DFT results

r2SCAN meta-GGA predicts that a Zn atom (with a share of the trapped electrons; neighbours O at 1.92 and 2.02 Å; nearest metal Zn at 2.32 Å; 4.16 Å from the defect) at interstitial H (charge -1; as a hydroxyl; nearest metals Zn at 2.4 Å, Zn at 2.4 Å, Zn at 2.5 Å, Zn at 2.5 Å and Ga at 2.6 Å) in amorphous InGaZnO4 with a low mass density of 4.75 g cm⁻³ (remark: not checked against measurements; a learned potential made the glass; it may ionize in a larger cell; metals trap two of the electrons, and in HSE06 such forms are almost never as stable as charge +1; without the cell's charged background, about 0.2 eV higher per unit of positive charge; with the core hole its sign may differ) has an initial-state Zn 1s binding-energy shift (relative to its element's mean in the defect-free film) of 0.42 eV and an initial-state Zn 1s binding-energy shift (relative to the same atom without the defect) of -0.32 eV.